Ru(0001), with a quarter layer of O in hcp hollows (2×2), W atom (in C5O5W; bonded to 5 C, and to 3 Ru of the surface) of reacted W(CO)6 (split into C5O5W (on Ru) and CO (on Ru)), coverage 0.99 per nm² / r2SCAN+rVV10 (remark: other products may be lower) / shortest bond length W-C 2.00 Å / longest bond length W-C 2.07 Å / shortest bond length W-Ru (to the surface) 2.74 Å / longest bond length W-Ru (to the surface) 2.84 Å / height above the adsorbate-free surface's top heavy atom 1.3 Å
O-covered Ir(111) (0.25 ML, fcc sites, 2×2), W atom (in C4O4W; bonded to 4 C, and to O and 2 Ir of the surface) of reacted W(CO)6 (split into C4O4W (on Ir and O) and 2 × CO (on Ir)), 0.98 nm⁻² coverage / r2SCAN+rVV10 (remark: other products may be lower) / shortest bond length W-C 2.00 Å / longest bond length W-C 2.15 Å / bond length W-O (to the surface) 2.26 Å / shortest bond length W-Ir (to the surface) 2.57 Å / longest bond length W-Ir (to the surface) 2.95 Å / height above the adsorbate-free surface's top heavy atom 1.1 Å
amorphous Si$_3$N$_4$ bearing 4.3 NH$_2$ groups and 4.3 NH groups per square nanometer, W atom (in C6O6W; bonded to 6 C) of reacted W(CO)6 (inserted into a surface Si-N bond), 0.86 nm⁻² coverage / r2SCAN+rVV10 (remark: one small patch, and a learned potential made the glass; the surface is metastable, as it has a lower form; other products may be lower) / shortest bond length W-C 2.03 Å / longest bond length W-C 2.19 Å / height above the adsorbate-free surface's top heavy atom 2.3 Å